DFT results

CsAgCdTe₂ (space group I4̄m2, no. 119)
functional: BLYP
hole effective mass (harmonic mean over directions): 0.424 m0

Sn₂TeSe₆ (space group C2/m, no. 12)
functional: r2SCAN+rVV10
hole effective mass (harmonic mean over directions): 0.522 m0

Sb₂S₂Te (space group R3̄m, no. 166)
functional: PBEsol+D3
hole effective mass (harmonic mean over directions): 0.093 m0
polycrystalline shear modulus in the Voigt-Reuss-Hill approximation: 32.15 GPa
E_Hill: 81.02 GPa
C11: 104.7 GPa
C12: 34.23 GPa

half-Heusler TiIrAs
functional: r²SCAN
hole effective mass (harmonic mean over directions): 0.401 m0

KLi2As (space group R-3m)
functional: vdW-DF2
hole effective mass (harmonic mean over directions): 0.309 m0
polycrystalline shear modulus in the Voigt-Reuss-Hill approximation: 13.86 GPa
E_Hill: 33.77 GPa
C11: 70.73 GPa
C12: 11.24 GPa

LiInSn₂O₆ (space group R3, no. 146)
functional: r²SCAN
remark: doubtful
hole effective mass (harmonic mean over directions): 1.916 m0

ZnSiO₃ (space group C2/m, no. 12)
functional: LDA
remark: doubtful
hole effective mass (harmonic mean over directions): 2.005 m0

Ba₂TeI₂ (space group R3̄m, no. 166)
functional: AK13
hole effective mass (harmonic mean over directions): 1.442 m0

Cd₃PbTe₄ (space group Pmm2, no. 25)
functional: r2SCAN+rVV10
hole effective mass (harmonic mean over directions): 0.715 m0

AgCuHgSiS4 (space group I-4)
functional: GGA-PBEsol
hole effective mass (harmonic mean over directions): 0.289 m0
polycrystalline shear modulus in the Voigt-Reuss-Hill approximation: 23.19 GPa
E_Hill: 63.20 GPa
C11: 99.06 GPa
C12: 68.82 GPa

Be2CdZn3Se6 (space group P3m1)
functional: TASK
hole effective mass (harmonic mean over directions): 0.637 m0

MgLu₂O₄ (space group Imma, no. 74)
functional: HSE06
remark: doubtful
hole effective mass (harmonic mean over directions): 1.846 m0

Sc₂Ge₂S₇ (space group C2/m, no. 12)
functional: optB86b-vdW
hole effective mass (harmonic mean over directions): 0.582 m0

Li2Ga2S3Se (space group C2)
functional: r²SCAN
hole effective mass (harmonic mean over directions): 0.605 m0

CsAlS₂ (space group C2/c, no. 15)
functional: r2SCAN+D4
hole effective mass (harmonic mean over directions): 1.885 m0
maximum zone-centre phonon frequency ω_max of the modelled cell: 528.4 1/cm

ordered FrCs₀.₅K₁.₅Cl₃ (space group C2/m, no. 12)
functional: r2SCAN+D4+SOC
remark: doubtful
hole effective mass (harmonic mean over directions): 1.736 m0